compound; system; method; remark; result
rhombohedral perovskite lanthanum aluminium oxide; substitutional antimony impurity at the aluminum site (Sb_Al), charge 0, atom: O with 1 Al at 1.80 Å, 1 Sb at 2.18 Å and 4 La at 2.37 to 3.22 Å, 2.2 Å from the defect; HSE06 ΔSCF on r²SCAN geometries; such values missed their lab check; O 1s core-level shift relative to the perfect crystal -0.75 eV
Mo(110)/monoclinic HfO2(010)/Mo(110) with an excess of 5.6 O atoms nm⁻²; "O atom (bonded to 2 Hf at 2.00 to 2.07 Å and 1 Mo at 2.20 Å; 2.8 Å from the defect's centre; 2.0 Å into the monoclinic HfO2(010) from the electrode's outer plane) at Si on Mo's site (0.4 Å into the electrode from the electrode's outer plane) in a stack"; PBEsol ΔSCF on r²SCAN geometries; "atoms' shifts narrowly missed their lab check; one small model of the interface; includes a wider rearrangement of the stack; the shift's zero is unsure by a few tenths of an eV"; "oxygen 1s core-electron binding energy relative to its average between 3 and 5.5 Å from the metal in defect-free monoclinic HfO2(010) -0.82 eV; initial-state part of the O 1s XPS chemical shift, measured from the mean line position 3–5.5 Å away from the metal in (010)-oriented monoclinic HfO2 with the defect absent -0.25 eV; final-state (screening) component of the O 1s binding-energy shift with respect to the mean peak position 3–5.5 Å from the metal in monoclinic HfO2(010) without the defect -0.57 eV"
Ti3AlC(001)/monoclinic HfO2(001)/Ti3AlC(001); "O atom (bonded to 2 Hf at 1.97 to 2.04 Å and 1 La at 2.41 Å; bonded to the added La; 2.7 Å into the monoclinic HfO2(001) from the electrode's outer plane) at La on Ti's site (0.5 Å outside the electrode's outer plane) in a stack"; r²SCAN ΔSCF; "atoms' shifts narrowly missed their lab check; one small model of the interface; atoms move off their sites; the stack's own moments are left out; the shift's zero is unsure by a few tenths of an eV"; oxygen 1s core-electron binding energy relative to its average between 3 and 5.5 Å from the metal in defect-free monoclinic HfO2(001) -0.97 eV
amorphous HfO2 on amorphous In3GaZn2O8; "O atom (bonded to 1 Zn at 1.94 Å and 2 Hf at 2.03 to 2.15 Å; 0.1 Å into the amorphous HfO2 from the interface) in a stack"; PBEsol ΔSCF on HSE06 geometries; "atoms' shifts narrowly missed their lab check; one small model of the interface"; "ΔEB(O 1s) referenced to the average line position inside the a-HfO2 layer -0.02 eV; initial-state O 1s CLS (vs. a-HfO2 interior average) 0.10 eV; ΔBE(O 1s) from final-state screening (vs. a-HfO2 interior average) -0.12 eV"